Calculated properties

optB86b-vdW gives InS in P6_3/mmc a density of 4.58 g cm⁻³ and a formation energy with respect to competing phases of 19 meV atom⁻¹. Experiment gives InS (Pnnm) a density of 5.18 g/cm³.
HSEsol gives Y2ZrO5 in Pnma a magnetic moment per atom of 0.00 μB per atom.
HSE gives YIn3N4 in Cm a calculated smallest direct band-gap energy E_g,dir of 1.41 eV, a bandgap calculated with spin–orbit coupling (SOC) of 1.34 eV, a density of 6.31 g cm⁻³ and a formation energy with respect to competing phases of 132 meV atom⁻¹.
r²SCAN+rVV10 predicts that Ag7Sn in Fm-3m has a hyperbolic window width ΔE of 0.00 eV, a metric chroma (C*) of 3, a color coordinate L* of 92, a CIELAB red–green component of 1, a b* of 3 and a lowest principal plasma energy of 6.37 eV.
HSE predicts that CoAl3O6 in R3 has a κ_L along the highest-κ_L direction (BTE, HSE06, 300 K) of 38.12 W/m·K and a Δκ_L/κ_L from natural to isotopically pure composition (HSE06, 300 K) of 0.09 %.
r²SCAN+rVV10 gives HfTa2Te6 in C2/m a plasma frequency for light polarized along a of 1.78 eV, a b-axis plasma frequency of 3.55 eV, an unscreened plasma frequency along c of 2.40 eV and a plasma frequency maximized over polarization directions of 3.55 eV.
r²SCAN gives Ru2CrSn in Fm-3m a maximum atomic magnetic moment μ_max of 2.56 μB, a magnetic polarization J of 0.00 T, a Fermi-level spin polarization magnitude of 0.00 % and a magnetic energy difference ΔE = E_other − E_FM (lowest-energy other order) of -64 meV per magnetic atom.
r²SCAN+U gives pyrochlore Lu2V2O7 a bulk modulus B_0 of 219 GPa.
r²SCAN+rVV10 gives Y2O2Se(01-11) in P-3m1 a VBM depth below vacuum of 4.96 eV.
GGA-PBEsol predicts that Sc6Mg2N in Fm-3m has a density of 2.98 g cm⁻³, a formation energy with respect to competing phases of 25 meV atom⁻¹ and a DOS(E_F) of 0.90 per eV per atom.
r²SCAN, with independent particles gives Au in Pm-3n a 365 nm k value of the film of 2.25 and a film RI at 365 nm of 1.90.
r²SCAN gives the (011) surface of CoGa in P21 a surface energy of 1.61 J/m2.
r²SCAN+U predicts that Al2Si2O7 in C2/c has a r2SCAN+U phonon thermal conductivity in the a direction at 300 K from Boltzmann transport theory of 21.26 W/m·K, a lattice thermal conductivity along the b axis at 300 K (BTE, r2SCAN+U) of 20.09 W/m·K, a κ_L along c at 300 K (r2SCAN+U, phonon BTE) of 23.60 W/m·K, a lattice thermal conductivity along the most conductive direction at 300 K (BTE, r2SCAN+U) of 24.08 W/m·K, a phonon mean free path at 50% cumulative lattice thermal conductivity at 300 K (BTE, r2SCAN+U) of 138.8 nm and an average lattice thermal conductivity of the isotopically pure crystal at 300 K (BTE, r2SCAN+U) of 21.87 W/m·K.
r²SCAN+rVV10 predicts that CaMg2H6 in P4/mmm has a calculated Kane parameter E_p for the transition across the lowest direct bandgap of 0.76 eV.
r²SCAN+rVV10 gives Ni5ZnAl2 in Pbam a shear modulus μ of 93 GPa and a tensile modulus of 241 GPa.
PBEsol, with HSE06's band energies predicts that InGeO3 in P-31m has a percentage of n-type resistivity due to acoustic-phonon scattering, rounded to the nearest 5% of 5 %, an electron momentum scattering time of 38 fs, a mobility of electrons along the most favourable axis, calculated with full matrix elements of 280 cm2/V·s, an n-type Seebeck coefficient magnitude predicted by that model for 10¹⁸ carriers/cm³ of 280 μV K⁻¹, a HSE06 electron DOS effective mass of 0.27 m₀ and a μ_n in the basal plane of a hexagonal, trigonal or tetragonal structure of 240 cm2/V·s.
r²SCAN gives Sc4ZrN5 in Immm a ΔE_f of -2.17 eV/atom.
r²SCAN+rVV10 predicts that CuHg2AlTe4 in I-4 has a density of 6.81 g cm⁻³, a formation energy with respect to competing phases of -5 meV atom⁻¹ and a cohesive energy of 2.71 eV/atom.
Boltzmann equation in r²SCAN gives Pt2InSe3 in P-3m1 a fraction of the phonon thermal conductivity carried by interband tunneling at 300 K (r2SCAN BTE) of 6.68 % and an average relative linewidth ⟨Γ/ω⟩ at 300 K from the r2SCAN phonon Boltzmann equation of 1.55 %.
an optimally tuned hybrid (PBE-based) gives ordered Mg0.5Cd0.5GeAs2 in I-4 an optimally tuned α_SR of 24.5 % and a Wannier function spread (tuning orbital) of 3.77 Å².
phonons at Γ and the response to a field (r²SCAN+rVV10) predicts that ordered InSe0.75S0.25 in Cm (temperature: 900, bands: hse06, carriers: electrons, doping: 19) has a static permittivity entered in the AMSET transport calculation of 9.4 and an effective polar-optical-phonon (POP) energy of 29 meV.
r²SCAN+U with the gap of HSE06, with independent particles gives MgVO3 in P-1 a 193 nm k value of the film of 0.92 and a film RI at 193 nm of 2.20.
r²SCAN predicts that Ni3Cu4Zn in C2/m has a volume per atom of 11.2 Å^3/atom.
r²SCAN gives ordered ZnSe0.2S0.8 in I-4m2 a largest principal value of the r2SCAN BTE lattice thermal conductivity tensor at 300 K of 19.74 W/m·K and a r2SCAN isotope effect P = (κ_pure − κ_nat)/κ_nat on the lattice thermal conductivity at 300 K of 5.0 %.